DFT results

According to GGA-PBEsol, GaAlAs2 (space group P3m1) (+1% biaxial strain in the (0001) plane) has a softest optical mode frequency at q = 0 (negative if unstable) of 60.36 cm⁻¹.

According to MACE-MPA-0+D3(BJ) (machine-learned potential), Mg$_3$CdZn$_4$O$_8$ (space group Pm) has a softest optical mode frequency at q = 0 (negative if unstable) of 57.04 cm⁻¹.